Computed values

## LuTiSi [P4/nmm], on the lattice of LuTiGe
PBEsol results
ρ(300 K): 49.9 μΩ cm

## SrRhZn [#74]
PBEsol results
ρ(300 K): 35.5 μΩ cm

## Sr₄As₂N [#139]
PBEsol results
remark: doubtful
ρ(300 K): 64.2 μΩ cm

## Y3ZnCu2 [P4/mmm]
PBEsol results
ρ(300 K): 33.1 μΩ cm

## ScRuPtSn [#119]
r2SCAN results
ρ(300 K): 11.9 μΩ cm

## Ta₂NbW₃C₃ [#156]
r2SCAN results
ρ(300 K): 13.4 μΩ cm

## Sr₃In [#123]
r2SCAN results
ρ(300 K): 32.5 μΩ cm

## beta-molybdenum digermanide
PBEsol results
ρ(300 K): 32.0 μΩ cm
experiment: MoGe2 (phase not stated): resistivity 153 μΩ cm

## ScPdGe [#189]
r2SCAN results
ρ(300 K): 49.8 μΩ cm

## NbRuRhPt [#47], on the lattice of MoRuRhPt
PBEsol results
ρ(300 K): 8.2 μΩ cm

## metallic silver (Ag) [#225]
PBEsol results
ρ(300 K): 1.6 μΩ cm
experiment: resistivity 1.62 μΩ cm (fcc, 293 K)

## YCuGa₅ [#123]
r2SCAN results
ρ(300 K): 20.9 μΩ cm

## elemental rhodium (Rh) [#194], +2% biaxial strain in the (0001) plane
r2SCAN results
ρ(300 K): 10.2 μΩ cm
experiment: unstrained Rh (Fm-3m): resistivity 4.33 μΩ cm (polycrystal, 273 K, wrought metal)

## ZrNbAl₆ [#12]
PBEsol results
ρ(300 K): 18.5 μΩ cm

## WTi₃Si₃Ge [#6]
PBEsol results
ρ(300 K): 23.7 μΩ cm

## BaSrZn₂SiGa [#156]
PBEsol results
ρ(300 K): 62.7 μΩ cm

## Sc₃Zr [#25]
r2SCAN results
ρ(300 K): 85.3 μΩ cm

## LaZnGa [#44]
PBEsol results
ρ(300 K): 73.8 μΩ cm

## MgZrIn₆ [#123]
r2SCAN results
ρ(300 K): 24.6 μΩ cm

## HfCu4Au [F-43m], on the lattice of HfNi4Au
PBEsol results
ρ(300 K): 24.5 μΩ cm

## Y₂Ni₃P₄ [#115]
PBEsol results
ρ(300 K): 28.9 μΩ cm

## Pt₅AlP [#123]
r2SCAN results
ρ(300 K): 20.8 μΩ cm

## ruthenia (RuO₂) [#136], +1.12% shear strain between [100] and [001]
r2SCAN results
ρ(300 K): 32.1 μΩ cm
experiment: unstrained RuO2 (P42/mnm): resistivity 40 μΩ cm (298 K)

## Hf₂MoPt [#225]
PBEsol results
ρ(300 K): 11.0 μΩ cm